With DFT-r2SCAN, we obtain for BaCoF6 (space group R-3m) a total magnetic moment per atom of 0.00 Bohr magnetons per atom.

Calculations on hexagonal Gd3Mg5Ag (space group No. 189) with DFT-PBE yield a bulk modulus B of 41 GPa.

Calculations on K2NiF4-type Rb2ZnF4 (start: r²SCAN) with G0W0@r²SCAN yield a minimum direct gap from r²SCAN-based G₀W₀ of 10.16 eV and a r2SCAN-based G0W0 direct–fundamental gap difference of 1.51 eV.

With HSE06+D3, we obtain for rhombohedral KCu3As2 (space group No. 166) a formation energy of -0.10 eV per atom.

Calculations on tetragonal MnPdH2 (space group No. 123) with DFT-r2SCAN yield a crystallographic density D_x of 7.88 g/cc, a cohesion energy of 3.08 eV per atom and a DOS(E_F) of 0.302 per eV per atom.

Calculations on Cs3BiCl6 (space group P42/m) with r²SCAN+rVV10 yield a total magnetic moment per atom of 0.00 Bohr magnetons per atom.

With DFT-r2SCAN, we obtain for CuAlSe2 (space group P-42c) a high-frequency dielectric constant ε_∞ (r2SCAN) of 6.95. In experiments on CuAlSe2 (chalcopyrite, I-42d), the electronic permittivity is 6.3 (from refractive index squared).

With r²SCANh, we obtain for Fe2O3 (space group C2/m) a total magnetic moment per atom of 0.00 Bohr magnetons per atom. Experiment gives Fe2O3 (γ (maghemite)) a saturation moment per atom of 0.478 μB (0 K).

With DFT-r2SCAN, we obtain for Ho3Pd4Ge4 (space group Immm) a formation energy of -0.96 eV per atom.

Calculations on trigonal BaCaP2O6 (space group No. 149) with r²SCAN+rVV10 yield a crystallographic density D_x of 3.57 g/cc and a cohesion energy of 5.76 eV per atom.

With DFT-r2SCAN, we obtain for tetragonal CsMgSb (space group No. 129) a mean atomic volume of 36.7 Å^3/atom.

With r²SCAN+rVV10, we obtain for monoclinic CsCd2Se3 (space group No. 12) (NM calculation) a formation energy of -0.81 eV per atom.